Simulation summary

Q: What does r2SCAN give for an O atom (bonded to 1 Ga and 3 Zn; 3.27 Å from the defect) at interstitial H (charge +1; as a hydroxyl; nearest metals Ga at 2.4 Å, Zn at 2.4 Å, Ga at 2.6 Å, Ga at 3.1 Å and Ga at 3.3 Å) in amorphous Ga-Zn-O with Ga:Zn = 2:1 (remark: such values missed their lab check; a learned potential made the glass)?
A: The quadrupole coupling C_Q of ¹⁷O is -3.45 MHz and the field-gradient asymmetry η is 0.34.

Task: estimate the HSE06 on r2SCAN geometries result for an O atom (bonded to 3 Ga; 3.73 Å from the defect) at an O vacancy holding two H (charge 0; as two H on metals; the missing O was bonded to 3 Ga; nearest metals Ga at 2.0 Å, Ga at 2.1 Å, Ga at 2.5 Å, Ga at 3.4 Å and In at 3.5 Å) in amorphous In-Ga oxide (In:Ga = 1:5) (remark: such values missed their lab check; a learned potential made the glass).
Answer: quadrupole coupling C_Q of ¹⁷O 6.03 MHz

Q: What does HSE06 on r2SCAN geometries give for an O atom (bonded to 2 In and 1 Ga; 2.68 Å from the defect) at interstitial H (charge -1; as a hydroxyl; nearest metals Zn at 2.5 Å, Zn at 2.5 Å, In at 2.7 Å, Ga at 2.7 Å and Zn at 3.2 Å) in amorphous indium gallium zinc oxide with an atomic ratio of In:Ga:Zn = 2:1:3 (remark: such values missed their lab check; a learned potential made the glass; it may ionize in a larger cell; metals trap two of the electrons, and in HSE06 such forms are almost never as stable as charge +1)?
A: The quadrupole coupling C_Q of ¹⁷O is 4.91 MHz.

Task: estimate the HSE06 on r2SCAN geometries result for an O atom (bonded to 3 Ga; 2.52 Å from the defect) at interstitial H (charge -1; as H on metal; nearest metals In at 1.8 Å, Ga at 1.9 Å, In at 2.5 Å, Zn at 2.6 Å and In at 3.2 Å) in amorphous indium gallium zinc oxide with an atomic ratio of In:Ga:Zn = 2:3:1 (remark: such values missed their lab check; a learned potential made the glass; usually not the lowest form at this charge).
Answer: quadrupole coupling C_Q of ¹⁷O 4.73 MHz

Q: What does HSE06 on r2SCAN geometries give for an O atom (bonded to 3 In and 1 Ga; 2.93 Å from the defect) at interstitial H (charge -1; as a hydroxyl; nearest metals In at 2.4 Å, In at 2.6 Å, In at 2.8 Å, In at 2.8 Å and In at 3.5 Å) in amorphous In-Ga-O with In:Ga = 3:1 (remark: such values missed their lab check; a learned potential made the glass; it may ionize in a larger cell; metals trap two of the electrons, and in HSE06 such forms are almost never as stable as charge +1; includes a lasting rearrangement of the glass; the sign means little, as η is near 1)?
A: The quadrupole coupling C_Q of ¹⁷O is -3.20 MHz.

Q: What does LAK on r2SCAN geometries give for an O atom (bonded to 1 Ga and 2 Zn; 3.13 Å from the defect) at interstitial H (charge -1; as H on metal; nearest metals Ga at 1.6 Å, Zn at 2.2 Å, Ga at 2.5 Å, Zn at 2.9 Å and Zn at 3.0 Å) in amorphous Ga-Zn oxide (Ga:Zn = 1:1) (remark: such values missed their lab check; a learned potential made the glass; usually not the lowest form at this charge)?
A: The quadrupole coupling C_Q of ¹⁷O is 4.38 MHz.

Q: What does LAK on r2SCAN geometries give for an O atom (bonded to 3 Ga; to 3 Ga and 1 Zn without the defect; 2.03 Å from the defect) at an O vacancy (charge 0; the missing O was bonded to 3 Ga; nearest metals Ga at 1.5 Å, Ga at 1.7 Å, Ga at 2.4 Å, Ga at 3.1 Å and Ga at 3.4 Å) in amorphous Ga-Zn oxide (Ga:Zn = 5:1) (remark: such values missed their lab check; a learned potential made the glass)?
A: The quadrupole coupling C_Q of ¹⁷O is 5.10 MHz.

Task: estimate the r2SCAN result for an O atom (bonded to 3 In; 3.07 Å from the defect) at an O vacancy (charge +2; the missing O was bonded to 3 In; nearest metals In at 2.3 Å, In at 2.4 Å, In at 3.3 Å, In at 3.4 Å and In at 4.0 Å) in am-In2O3 (remark: such values missed their lab check; a learned potential made the glass; includes a lasting rearrangement of the glass).
Answer: quadrupole coupling C_Q of ¹⁷O 4.12 MHz and field-gradient asymmetry η 0.21

Task: estimate the LAK on r2SCAN geometries result for an O atom (bonded to 2 In and 1 Ga at 1.83 to 2.09 Å) in amorphous indium gallium zinc oxide with an atomic ratio of In:Ga:Zn = 3:1:1 (defect-free, quenched sample 7) (remark: such values missed their lab check; a learned potential made the glass).
Answer: quadrupole coupling C_Q of ¹⁷O 5.00 MHz

Task: estimate the r2SCAN result for an O atom (of a hydroxyl; neighbours Zn at 2.12 Å (which has 4 O), In at 2.13 Å (5 O), In at 2.25 Å (6 O); H at 1.023 Å; 1.02 Å from the defect) at interstitial H (charge +1; as a hydroxyl; nearest metals In at 2.6 Å, In at 2.7 Å, In at 2.7 Å, Zn at 2.8 Å and In at 2.9 Å) in amorphous In-Zn-O with In:Zn = 2:1 (remark: such values missed their lab check; a learned potential made the glass; includes a lasting rearrangement of the glass).
Answer: quadrupole coupling C_Q of ¹⁷O -3.03 MHz and field-gradient asymmetry η 0.18

Q: What does HSE06 on r2SCAN geometries give for an O atom (bonded to 3 In and 1 Ga; 3.24 Å from the defect) at an O vacancy (charge +2; the missing O was bonded to 3 In; nearest metals In at 2.0 Å, In at 2.3 Å, In at 2.4 Å, Ga at 3.1 Å and Ga at 3.4 Å) in amorphous indium gallium zinc oxide with an atomic ratio of In:Ga:Zn = 3:2:1 (remark: such values missed their lab check; a learned potential made the glass)?
A: The quadrupole coupling C_Q of ¹⁷O is 5.33 MHz.

Task: estimate the LAK on r2SCAN geometries result for an O atom (bonded to 2 In and 2 Zn; 2.84 Å from the defect) at an O vacancy (charge 0; the missing O was bonded to 3 In and 1 Zn; nearest metals In at 2.0 Å, Zn at 2.4 Å, In at 2.5 Å, In at 2.5 Å and In at 3.0 Å) in amorphous indium gallium zinc oxide with an atomic ratio of In:Ga:Zn = 1:3:6 (remark: such values missed their lab check; a learned potential made the glass; it may ionize in a larger cell).
Answer: quadrupole coupling C_Q of ¹⁷O 3.39 MHz

Q: What does HSE06 on r2SCAN geometries give for an O atom (bonded to 1 In and 2 Ga; 3.70 Å from the defect) at interstitial H (charge +1; as a hydroxyl; nearest metals Ga at 2.5 Å, Ga at 2.5 Å, Zn at 2.6 Å, In at 2.7 Å and In at 2.7 Å) in amorphous indium gallium zinc oxide with an atomic ratio of In:Ga:Zn = 2:1:2 (remark: such values missed their lab check; a learned potential made the glass; includes a lasting rearrangement of the glass)?
A: The quadrupole coupling C_Q of ¹⁷O is 5.63 MHz.

Task: estimate the r2SCAN result for an O atom (bonded to 1 Ga and 2 Zn; 3.22 Å from the defect) at interstitial H (charge -1; as a hydroxyl; nearest metals Ga at 2.4 Å, Ga at 2.5 Å, Zn at 2.8 Å, Ga at 2.8 Å and Zn at 3.3 Å) in amorphous Ga-Zn oxide (Ga:Zn = 1:2) (remark: such values missed their lab check; a learned potential made the glass; it may ionize in a larger cell; metals trap two of the electrons, and in HSE06 such forms are almost never as stable as charge +1; includes a lasting rearrangement of the glass).
Answer: quadrupole coupling C_Q of ¹⁷O 4.76 MHz and field-gradient asymmetry η 0.47

Q: What does LAK on r2SCAN geometries give for an O atom (neighbours Ga at 1.85 Å (which has 5 O), Ga at 1.92 Å (4 O), Ga at 1.96 Å (4 O); 2.35 Å from the defect) at an O vacancy holding one H (charge -1; as H on metal; the missing O was bonded to 3 Ga; nearest metals Ga at 1.5 Å, Ga at 1.7 Å, Ga at 2.0 Å, Ga at 3.1 Å and Ga at 3.3 Å) in am-Ga2O3 (remark: such values missed their lab check; a learned potential made the glass; metals trap two of the electrons)?
A: The quadrupole coupling C_Q of ¹⁷O is 5.33 MHz and the field-gradient asymmetry η is 0.44.

Q: What does r2SCAN give for an O atom (bonded to 2 In and 1 Ga; 3.51 Å from the defect) at an O vacancy (charge +2; the missing O was bonded to 3 In; nearest metals In at 1.8 Å, In at 2.1 Å, In at 2.5 Å, In at 3.3 Å and Ga at 3.3 Å) in amorphous In-Ga-O with In:Ga = 2:1 (remark: such values missed their lab check; a learned potential made the glass; includes a lasting rearrangement of the glass)?
A: The quadrupole coupling C_Q of ¹⁷O is 4.13 MHz and the field-gradient asymmetry η is 0.14.

Q: What does LAK on r2SCAN geometries give for an O atom (bonded to 2 Ga and 1 Zn at 1.87 to 1.94 Å) in amorphous indium gallium zinc oxide with an atomic ratio of In:Ga:Zn = 1:4:1 (defect-free, quenched sample 8) (remark: such values missed their lab check; a learned potential made the glass)?
A: The quadrupole coupling C_Q of ¹⁷O is 5.27 MHz.

Q: What does LAK on r2SCAN geometries give for an O atom (bonded to 1 In and 2 Ga; 3.14 Å from the defect) at an O vacancy holding one H (charge -1; as H on metal; the missing O was bonded to 2 Ga and 1 Zn; nearest metals Ga at 1.5 Å, Ga at 1.5 Å, Zn at 2.0 Å, Zn at 3.8 Å and In at 3.8 Å) in am-InGaZnO4 (remark: such values missed their lab check; a learned potential made the glass; metals trap two of the electrons, and in HSE06 such forms are almost never as stable as charge +1)?
A: The quadrupole coupling C_Q of ¹⁷O is 5.47 MHz.

Q: What does LAK on r2SCAN geometries give for an O atom (bonded to 2 In and 1 Zn at 1.87 to 2.19 Å) in amorphous In-Zn-O with In:Zn = 1:2 (defect-free, quenched sample 7) (remark: such values missed their lab check; a learned potential made the glass)?
A: The quadrupole coupling C_Q of ¹⁷O is -2.99 MHz.

Task: estimate the LAK on r2SCAN geometries result for an O atom (bonded to 2 In and 1 Ga; 2.02 Å from the defect) at two interstitial H from a split H2 (charge 0; as one H on metal and a hydroxyl; the metals nearest to either H are In at 1.7 Å, Zn at 2.5 Å, Ga at 2.6 Å, In at 2.6 Å and Ga at 3.0 Å) in amorphous indium gallium zinc oxide with an atomic ratio of In:Ga:Zn = 2:1:1 (remark: such values missed their lab check; a learned potential made the glass; the structure isn't a minimum in HSE06).
Answer: quadrupole coupling C_Q of ¹⁷O 2.46 MHz

Task: estimate the LAK on r2SCAN geometries result for an O atom (bonded to 3 In; to 2 In and 1 Zn without the defect; 3.91 Å from the defect) at interstitial H (charge +1; as a hydroxyl; nearest metals Zn at 2.4 Å, Zn at 2.4 Å, In at 2.6 Å, Ga at 2.7 Å and In at 2.9 Å) in amorphous In-Ga-Zn oxide (In:Ga:Zn = 5:1:6) (remark: such values missed their lab check; a learned potential made the glass; the sign means little, as η is near 1).
Answer: quadrupole coupling C_Q of ¹⁷O 2.28 MHz

Task: estimate the HSE06 on r2SCAN geometries result for an O atom (bonded to 1 In and 2 Ga; 1.86 Å from the defect) at an O vacancy holding two H (charge +2; as one H on metal and a hydroxyl; the missing O was bonded to 2 Ga; nearest metals Ga at 1.8 Å, Ga at 2.0 Å, Ga at 2.7 Å, In at 3.3 Å and In at 3.5 Å) in amorphous In-Ga-O with In:Ga = 1:2 (remark: such values missed their lab check; a learned potential made the glass).
Answer: quadrupole coupling C_Q of ¹⁷O 4.37 MHz

Q: What does r2SCAN give for an O atom (bonded to 1 Ga and 3 Zn; 3.68 Å from the defect) at interstitial H (charge -1; as a hydroxyl; nearest metals Zn at 2.3 Å, Zn at 2.4 Å, Ga at 2.6 Å, In at 2.6 Å and In at 3.0 Å) in amorphous indium gallium zinc oxide with an atomic ratio of In:Ga:Zn = 1:3:2 (remark: such values missed their lab check; a learned potential made the glass; metals trap two of the electrons, and in HSE06 such forms are almost never as stable as charge +1)?
A: The quadrupole coupling C_Q of ¹⁷O is -2.89 MHz and the field-gradient asymmetry η is 0.78.

Q: What does HSE06 on r2SCAN geometries give for an O atom (bonded to 4 Zn; 2.66 Å from the defect) at an O vacancy (charge +2; the missing O was bonded to 4 Zn; nearest metals Zn at 2.1 Å, Zn at 2.4 Å, Zn at 2.6 Å, Zn at 3.0 Å and Ga at 3.2 Å) in amorphous Ga-Zn-O with Ga:Zn = 1:5 (remark: such values missed their lab check; a learned potential made the glass; includes a lasting rearrangement of the glass)?
A: The quadrupole coupling C_Q of ¹⁷O is -1.39 MHz.

Q: What does r2SCAN with semicore states give for an O atom (bonded to 1 In and 2 Ga at 1.84 to 2.26 Å) in amorphous indium gallium zinc oxide with an atomic ratio of In:Ga:Zn = 1:2:1 (defect-free, quenched sample 5) (remark: such values missed their lab check; a learned potential made the glass)?
A: The quadrupole coupling C_Q of ¹⁷O is 6.05 MHz.

Q: What does r2SCAN give for an O atom (bonded to 1 In and 2 Ga; 2.88 Å from the defect) at an O vacancy (charge +2; the missing O was bonded to 1 In and 2 Ga; nearest metals Ga at 1.8 Å, In at 1.9 Å, Ga at 2.9 Å, Ga at 3.2 Å and In at 3.7 Å) in amorphous In-Ga-O with In:Ga = 1:1 (remark: such values missed their lab check; a learned potential made the glass)?
A: The quadrupole coupling C_Q of ¹⁷O is 5.57 MHz and the field-gradient asymmetry η is 0.20.

Q: What does r2SCAN with semicore states give for an O atom (bonded to 2 In and 2 Zn at 1.95 to 2.37 Å) in amorphous In-Zn-O with In:Zn = 1:5 (defect-free, quenched sample 4) (remark: such values missed their lab check; a learned potential made the glass)?
A: The quadrupole coupling C_Q of ¹⁷O is -2.15 MHz.